Calculated properties

| Formula | Space group | Method | Result | expt. |
|---|---|---|---|---|
| Sb2NAs | P-4m2 | PBE | cell volume per atom 25.0 Å³ per atom | - |
| cadmium fluoride (CdF2) | No. 136 | r²SCAN | lowest ω_opt(Γ) (< 0 if imaginary) 15.56 cm-1; mean electronic dielectric constant ε∞ 2.421; static refractive index n(0) averaged over directions 1.556; refractive index difference ne − no 0.040 | CdF2 (C1 (fluorite), Fm-3m): refractive index = 1.56 (at 589 nm); CdF2 (fluorite, Fm-3m): electronic permittivity = 2.4 |